With r2SCAN, we obtain for LiMgIrH6 [P-31c] an atomic volume of 11.6 Å3/atom.
Calculations on ZrTaV2Se6 [C2/m, monoclinic] with r2SCAN+rVV10 yield an atomic volume of 19.4 Å3/atom.